## short-circuited TiN(111)/Pca2_1-Hf0.5Zr0.5O2(001)/TiN(111) heterostructure with each electrode terminated by its Ti plane, 8 cation planes thick, ordered alloy, rock-salt TiN strained to fit the film, single domain, polarization counted from cubic fluorite, with Si in place of all the outermost cations at its top interface, polarized toward the top interface
LDA on r²SCAN+rVV10 geometries results
remark: the same calculation in HSE06 missed its lab check; an interface reacted
φBn at the interface where P points from the electrode into the film: 0.67 eV
n-type SBH (polarization into the interface): 0.30 eV
p-type SBH (polarization away from the interface): 3.29 eV
φBp at the interface where P points from the film into the electrode: 3.67 eV

## wurtzite Al0.67Sc0.33N(0001) film sandwiched between two Mo(110) electrodes under short-circuit boundary conditions, 8 cation planes thick, ordered alloy with zigzag chains of the rarer cation, bcc Mo strained to fit the film, single domain, with Ga in place of all the outermost cations at its top interface, polarized toward the top interface
PBEsol on r²SCAN+rVV10 geometries results
remark: the same calculation in HSE06 missed its lab check
φBn at the interface where P points from the electrode into the film: 0.71 eV
n-type SBH (polarization into the interface): 1.70 eV
p-type SBH (polarization away from the interface): 2.14 eV
φBp at the interface where P points from the film into the electrode: 1.14 eV

## short-circuited TaN(111)/Pca2_1-Hf0.5Zr0.5O2(001)/TaN(111) heterostructure with each electrode terminated by its Ta plane, 8 cation planes thick, ordered alloy, rock-salt TaN strained to fit the film, abrupt single-domain model, polarization counted from cubic fluorite, with 1 O added for each outermost cation at its top interface, polarized away from the top interface
PBEsol with a finer k-mesh on r²SCAN+rVV10 geometries results
remark: the same calculation in HSE06 missed its lab check
φBn at the interface where P points from the electrode into the film: 0.71 eV
n-type SBH (polarization into the interface): 1.55 eV
p-type SBH (polarization away from the interface): 3.35 eV
φBp at the interface where P points from the film into the electrode: 2.51 eV

## wurtzite Al0.67Sc0.33N(0001) film sandwiched between two W(110) electrodes under short-circuit boundary conditions, 8 cation planes thick, ordered alloy with zigzag chains of the rarer cation, bcc W strained to fit the film, abrupt single-domain model, with 2/3 N added for each outermost cation at its top interface, polarized away from the top interface
LDA on r²SCAN+rVV10 geometries results
remark: the same calculation in HSE06 missed its lab check; an electrode reconstructed
φBn at the interface where P points from the electrode into the film: 1.55 eV
n-type SBH (polarization into the interface): 1.10 eV
p-type SBH (polarization away from the interface): 1.16 eV
φBp at the interface where P points from the film into the electrode: 1.61 eV

## a shorted capacitor of tetragonal (P4mm) PbTiO3 (001) between Co-ended CoAl(001) electrodes, 16 cation planes thick, ending in TiO2 below and PbO above, CsCl-type CoAl strained to fit the film, abrupt single-domain model, polarized away from the top interface
HSE06 band edges on the r²SCAN+rVV10 line-up results
remark: this method missed its lab check; sensitive to spin; carriers spilled into the film in r2SCAN+rVV10, so barriers and fields reflect a pinned band edge, not the interface
φBn at the interface where P points from the electrode into the film: 1.05 eV
n-type SBH (polarization into the interface): 0.12 eV
p-type SBH (polarization away from the interface): 1.85 eV
φBp at the interface where P points from the film into the electrode: 2.78 eV

## short-circuited ZrN(111)/Zn0.67Mg0.33O(0001)/ZrN(111) capacitor with a wurtzite film and N-terminated electrodes, 8 cation layers thick, ordered alloy with minority cations in zigzag chains, rock-salt ZrN strained to match the film, abrupt interfaces, single domain
HSE06 band edges on the r²SCAN+rVV10 line-up results
remark: this method missed its lab check; an electrode reconstructed; a band edge is near the Fermi level in r2SCAN+rVV10, so carriers may spill into the film
φBn at the interface where P points from the electrode into the film: 1.25 eV
n-type SBH (polarization into the interface): 0.62 eV
p-type SBH (polarization away from the interface): 2.22 eV
φBp at the interface where P points from the film into the electrode: 2.85 eV

## shorted capacitor of polar (Pca21) ZrO2 (001) on Ti-ended TiN(111) and under Mo(110), 8 cation planes thick, rock-salt TiN and bcc Mo strained to fit the film, abrupt single-domain model, polarization counted from cubic fluorite, polarized toward the top interface
PBEsol with a finer k-mesh on r²SCAN+rVV10 geometries results
remark: the same calculation in HSE06 missed its lab check
φBn at the interface where P points from the electrode into the film: 0.73 eV
n-type SBH (polarization into the interface): 1.30 eV
p-type SBH (polarization away from the interface): 3.12 eV
φBp at the interface where P points from the film into the electrode: 2.55 eV

## wurtzite Al0.67Sc0.33N(0001) film sandwiched between two Pt(111) electrodes under short-circuit boundary conditions, thickness 8 cation planes, zigzag-ordered alloy, fcc Pt electrode strained to the film, abrupt single-domain model, top-interface electrode layer adjacent to the film made entirely of Ru, polarization oriented away from the top interface
LDA on r²SCAN+rVV10 geometries results
remark: the same calculation in HSE06 missed its lab check; an electrode reconstructed
φBn at the interface where P points from the electrode into the film: 1.28 eV
n-type SBH (polarization into the interface): 1.85 eV
p-type SBH (polarization away from the interface): 1.54 eV
φBp at the interface where P points from the film into the electrode: 0.97 eV

## (0001)-oriented wurtzite-type GaN between Mo-terminated MoN(0001) electrodes at zero bias, 8 cation planes thick, NiAs-type MoN strained to fit the film, single domain
PBEsol in Quantum ESPRESSO on r²SCAN+rVV10 geometries results
remark: the same calculation in HSE06 missed its lab check; an interface reacted; a band edge is near the Fermi level in r2SCAN+rVV10, so carriers may spill into the film; in GaN, electron barriers came out too high and hole barriers too low
φBn at the interface where P points from the electrode into the film: -0.35 eV
n-type SBH (polarization into the interface): 0.20 eV
p-type SBH (polarization away from the interface): 2.26 eV
φBp at the interface where P points from the film into the electrode: 1.71 eV

## short-circuited TiN(111)/Al0.67Sc0.33N(0001)/TiN(111) capacitor with a wurtzite film and Ti-terminated electrodes, 8 cation planes thick, ordered alloy with zigzag chains of the rarer cation, rock-salt TiN strained to fit the film, abrupt single-domain model, with 1/3 H added for each outermost cation at its top interface, polarized toward the top interface
LDA on r²SCAN+rVV10 geometries results
remark: the same calculation in HSE06 missed its lab check; the electrode is strained by up to 5.6%
φBn at the interface where P points from the electrode into the film: 0.51 eV
n-type SBH (polarization into the interface): 1.20 eV
p-type SBH (polarization away from the interface): 2.32 eV
φBp at the interface where P points from the film into the electrode: 1.64 eV

## a shorted capacitor of tetragonal (P4mm) BaTiO3 (001) on SrO-ended SrRuO3(001) and under Au(001), 17 cation planes thick, ending in TiO2, cubic perovskite SrRuO3 and fcc Au strained to fit the film, abrupt single-domain model, polarized away from the top interface
spin-polarized r²SCAN+rVV10 on geometries relaxed without spin results
remark: the same calculation in HSE06 missed its lab check; sensitive to the k-mesh; a band edge is near the Fermi level in r2SCAN+rVV10, so carriers may spill into the film
φBn at the interface where P points from the electrode into the film: 0.15 eV
n-type SBH (polarization into the interface): 0.11 eV
p-type SBH (polarization away from the interface): 2.08 eV
φBp at the interface where P points from the film into the electrode: 2.12 eV

## shorted capacitor of wurtzite Al0.67Sc0.33N (0001) on Pt(111) and under Nb-ended NbN(111), 8 cation planes thick, ordered alloy with zigzag chains of the rarer cation, fcc Pt and rock-salt NbN strained to fit the film, abrupt single-domain model, polarized toward the top interface
TASK on r²SCAN+rVV10 geometries results
remark: the same calculation in HSE06 missed its lab check; the top electrode is strained by up to 5.0%; a band edge is near the Fermi level in r2SCAN+rVV10, so carriers may spill into the film
φBn at the interface where P points from the electrode into the film: 2.07 eV
n-type SBH (polarization into the interface): 0.52 eV
p-type SBH (polarization away from the interface): 1.48 eV
φBp at the interface where P points from the film into the electrode: 3.02 eV

## short-circuited TiN(111)/AlN(0001)/TiN(111) capacitor with a wurtzite film and Ti-terminated electrodes, 8 cation planes thick, rock-salt TiN strained to fit the film, abrupt single-domain model, with 1/3 N added for each outermost cation at its top interface, polarized away from the top interface
r²SCAN+rVV10 results
remark: the same calculation in HSE06 missed its lab check
φBn at the interface where P points from the electrode into the film: 2.97 eV
n-type SBH (polarization into the interface): 2.50 eV
p-type SBH (polarization away from the interface): 1.94 eV
φBp at the interface where P points from the film into the electrode: 2.41 eV

## short-circuited TaC(111)/Al0.75Y0.25N(0001)/TaC(111) capacitor with a wurtzite film and Ta-terminated electrodes, 8 cation layers thick, ordered alloy with minority cations in zigzag chains, rock-salt TaC strained to match the film, abrupt interfaces, single domain
r²SCAN+rVV10 results
remark: the same calculation in HSE06 missed its lab check; the electrode is strained by up to 6.2%
φBn at the interface where P points from the electrode into the film: 0.90 eV
n-type SBH (polarization into the interface): 1.18 eV
p-type SBH (polarization away from the interface): 2.40 eV
φBp at the interface where P points from the film into the electrode: 2.11 eV

## Ru/o-ZrO2/Ru stack in short circuit ((111)-oriented Pca2_1 film, (0001)-oriented metal), 6 cation planes thick, hcp Ru strained to fit the film, abrupt single-domain model, polarization counted from cubic fluorite, with 1/2 O removed and 1/2 F added for each outermost cation at its top interface, polarized away from the top interface
RPBE on r²SCAN+rVV10 geometries results
remark: the same calculation in HSE06 missed its lab check
φBn at the interface where P points from the electrode into the film: 1.23 eV
n-type SBH (polarization into the interface): 1.65 eV
p-type SBH (polarization away from the interface): 2.68 eV
φBp at the interface where P points from the film into the electrode: 2.26 eV